- ZrIn₃CN₃ (space group Pm3̄m, #221): DFT-PBEsol mixing energy relative to In₄CN₃ and Zr₄CN₃ in the Pm3̄m structure 54.86 meV atom⁻¹